Compound	Symmetry	System	Method	Remark	Result
VSiSb	P4/nmm	(100) surface, 3.5 Å film	r²SCAN+SOC	-	largest spin moment on one atom 1.974 μB; largest orbital moment on one atom, in size 0.017 μB
FrRuF6	R-3m	-	HLE17	-	largest spin moment on one atom 2.209 μB
Sr2PrSbO6	P21/c, No. 14	-	DFT (r2SCAN)	-	largest spin moment on one atom 1.832 μB
La2S3	C2/m	neutral S vacancy (site 2 of 2), 30-atom cell	Hartree-Fock	-	largest spin moment on one atom 0.174 μB
TiTaO4	P2/c	(001) surface, 5.0 Å film	DFT (r2SCAN)	-	largest spin moment on one atom 0.415 μB
K2Cu3Ge5O14	P-1, No. 2	-	r²SCAN+rVV10	-	largest spin moment on one atom 0.690 μB
RbIrPoO6	P312, No. 149	-	hybrid DFT (HSE06)	-	largest spin moment on one atom 1.119 μB
copper sulfate (CuSO4)	P21/m, No. 11	2D sheet, number of layers: 1	HISS	not the ground state	largest spin moment on one atom 0.789 μB
AcMnOTe2	C2/m, No. 12	-	sX-LDA	not the ground state	largest spin moment on one atom 4.653 μB
lithium metasilicate (Li2SiO3)	Cmc21, No. 36	neutral Si monovacancy, supercell of 36 atoms	DFT (PBEsol)	doubtful	largest spin moment on one atom 0.720 μB
KAgRuF6	P312, No. 149	-	DFT (r2SCAN)	doubtful: the cell's symmetry or starting geometry may have kept it from a lower structure	largest spin moment on one atom 1.343 μB
CaIrO3-type magnesium metagermanate	-	substitutional Ru impurity at the Ge site, 1/6 substitution	HISS	doubtful: differences from other cells or methods may come from unequal k-meshes, smearings or other settings	largest spin moment on one atom 1.377 μB
thortveitite-type Mn2P2O7	C2/m	-	optB86b-vdW	not the ground state	largest spin moment on one atom 4.507 μB
LiAgMn2Zr2S8	Imm2, No. 44	-	DFT (LDA)	not the ground state	largest spin moment on one atom 3.713 μB
hexagonal Gd2O2S	P-3m1	(11-20) surface, 7.6 Å film	hybrid DFT (HSE06)	-	largest spin moment on one atom 6.912 μB
BaIrSbO6	P312	-	BLYP	-	largest spin moment on one atom 1.043 μB